{"compound": "W2TaN3", "space_group": "P-6m2", "method": "PBE", "remark": "doubtful", "ħω_p,c [eV]": 4.960}
{"compound": "Ba4Zr3SnO12", "space_group": "P4/mmm", "system": "-2% biaxial strain in the (001) plane", "method": "rigid-ion Morse (force field)", "total energy per atom referenced to zero strain [meV atom⁻¹]": 15.52, "mean in-plane normal stress in the tension-positive convention [GPa]": -8.949}
{"compound": "GeSi2P4", "space_group": "P21/m", "method": "PET-OMat-S (machine-learned potential)", "mean atomic volume [A^3/atom]": 23}
{"compound": "ellisite (Tl3AsS3)", "space_group": "R3m", "method": "r2SCAN", "orientationally averaged effective hole mass (harmonic average) [m_e]": 0.888}
{"compound": "HfGe2SiO8", "space_group": "Pmmm", "system": "+1% strain applied along the [001] axis", "method": "SevenNet-0 (machine-learned potential)", "total energy per atom referenced to zero strain [meV atom⁻¹]": 1.289, "σ (uniaxial, tension positive) [GPa]": 4.053}
{"compound": "B2 IrAl", "space_group": "Pm-3m", "method": "PBEsol", "mean atomic volume [A^3/atom]": 13}
{"compound": "ordered Mg0.2Zn0.8O", "space_group": "I-4m2", "system": "-1.5% biaxial strain parallel to (100)", "method": "LDA", "average electron effective mass [m_e]": 0.17}
{"compound": "Y2Li2MgSn", "space_group": "P-6m2", "method": "PBE", "mean atomic volume [A^3/atom]": 24}